{"compound": "IGZO", "space_group": "R3m, no. 160", "system": "Hg_In center, 1 in 4", "method": "PBEsol", "substitutional energy [eV]": 4.44}
{"compound": "Ir₉Mn₂Rh", "space_group": "P4/mmm, no. 123", "system": "Zn_Rh center, 1 in 4", "method": "PBEsol", "remark": "doubtful", "net μ_spin per cell [μ_B]": 11.74}
{"compound": "uranium oxysulphide", "space_group": "P4/nmm, no. 129", "system": "As_S center, 1 in 8", "method": "PBEsol", "lattice parameter a [Å]": 3.744, "lattice constant c [Å]": 6.650, "⟨d⟩ from the doped site to its 13 NNs [Å]": 3.042, "relative change in volume per atom [%]": 0.624}
{"compound": "BaBi4O6Br2", "space_group": "I4/mmm", "system": "neutral O vacancy (next to 4 Bi), 26-atom cell", "method": "HSE06+D3(BJ)", "density of states within about 0.4 eV of the Fermi energy [states/eV per atom]": 0.039}